Calculated properties

transition-state theory on optB88-vdW//r2SCAN+rVV10 (no better than guessing on published processes) gives the initial uptake of tetrakis(tert-butoxo)hafnium after the inhibitor trimethoxy(propyl)silane (100 Pa; a full layer wherever it stays) on bare Cu(111) versus amorphous SiO2 with 4.1 OH per nm² (precursor at 10 Pa) (remark: r2SCAN+rVV10 missed its lab check on sticking probabilities; first steps on ideal surfaces, not a film's selectivity; one patch of a glass that a learned potential made; the limits are for a further step that takes 1 s or no time; the slab has a lower form; this approach missed its lab check on selectivity) a lower limit of log10 of the uptake rate on Cu(111) over that on SiO2 (250 °C) of 43.1, a lower limit of log10 of the uptake rate on Cu(111) over that on SiO2 (350 °C) of 35.0, a upper limit of log10 of the uptake rate on Cu(111) over that on SiO2 (250 °C) of 46.1 and a upper limit of log10 of the uptake rate on Cu(111) over that on SiO2 (350 °C) of 39.4.